Crystal	Symmetry	Case	Functional	Remark	Maximum zone-center phonon frequency (no LO-TO splitting) [1/cm]
Ba1 Mg1 Pd2 Zn2	P3̄m1, no. 164	(112̄0)-plane biaxial strain: +1%	r²SCAN	without LO-TO splitting	242